Simulation summary

[vdW-DF-C09] RhPt in R-3m, keeping the CoPt lattice: density of states within about 0.2 eV of the Fermi energy = 1.413 states/eV per atom, Fermi velocity averaged over the Fermi surface = 4.962 10⁵ m/s
[PBE+U] MnAs2F12 in I-42d: formation energy per atom = -2.56 eV per atom
[PBEsol] Cu2NF in P-4m2, under biaxial strain of -2.4% in the (001) plane: density of states within about 0.2 eV of the Fermi energy = 0.318 states/eV per atom, Fermi velocity averaged over the Fermi surface = 3.532 10⁵ m/s
[PBE+D3(BJ)] WSSe in P-6m2: V/N = 18.6 Å³ per atom
[LDA] ordered ZnSe0.75Te0.25 in Cm: formation energy per atom = -0.57 eV per atom
[revPBE+D3] ε-InSe: single-crystal elastic constant C44 = 14.76 GPa
[r²SCAN] PtNiGeSi in P21 (remark: doubtful: it includes the strain energy of another functional's geometry): formation energy per atom = -0.25 eV per atom
[PBEsol] ordered Sn0.25Ge0.75O2 in Cmmm (remark: doubtful): average high-frequency dielectric constant = 4.536, long-wavelength refractive index n_∞ averaged over polarisation directions = 2.130